Computed values

(C2H7ON4)(C2N3) (space group C2/c) by r2SCAN+rVV10 → mass density 1.57 g cm⁻³, energy above the lowest-energy combination of other phases 115 meV atom⁻¹, E_coh 4.62 eV atom⁻¹
monoclinic Cu8Fe2O21P4 (space group C2/m) by r2SCAN+U → mass density 4.31 g cm⁻³, energy above the lowest-energy combination of other phases 16 meV atom⁻¹